Simulation summary

PW91 run on GeSnO4 (space group P-6m2) (remark: doubtful) finished: hole conductivity effective mass (directional harmonic mean) = 2.567 m_0
r2SCAN+rVV10 run on MoW3S2Se6, ultrathin sheet, +2% biaxial strain in its plane finished: hole conductivity effective mass (directional harmonic mean) = 2.386 m_0, energy relative to the unstrained structure = 11.95 meV/atom, mean in-plane 2D stress (positive = tensile) = 3.041 N/m
LDA run on LiCdF3 (space group Pm-3m) (remark: doubtful) finished: hole conductivity effective mass (directional harmonic mean) = 0.899 m_0
PBEsol run on MgZnO2 (space group Cm) (remark: doubtful) finished: hole conductivity effective mass (directional harmonic mean) = 1.014 m_0